Computed values

Ti4NbTe8 (C2/m) by r2SCAN+rVV10 → tellurium 5p occupation number per atom 4.4, EF-referenced center of mass of the occupied Te 5p partial DOS -3.16 eV
La₂Ni₃PdP₄ (P4̄m2, no. 115) by r2SCAN → imaginary part of the interband dielectric function at 3 eV 11, imaginary part of the interband dielectric function at 5 eV 11